Calculated properties

α-cristobalite SiO2(101) slab bearing 4.9 single silanols (≡Si-OH) per square nanometer of surface, band of the antisymmetric deformation of CH3 bonded to Si (6 modes per cell) at the reacting site before the step O-SiMe3* + SiH2Cl2 → O-SiH2Cl* + SiMe3Cl (earlier: SiMe3(NMe2) binds at O-H and loses NMe2 as HNMe2), cell area 1.6 nm² by r2SCAN+rVV10 (remark: not checked against measurements) → IR intensity per cell with the field normal to the surface 8.4 km/mol
H/Si(110), band of the bend of GeH bonded to three Si (4 modes per cell) at the reacting site before the step H* + H* → H2(g) (at two top atoms that face each other across a trough (Ge-H and Ge-H)), cell area 1.3 nm² by r2SCAN+rVV10 (remark: not checked against measurements) → IR intensity per cell with the field normal to the surface 1.9 km/mol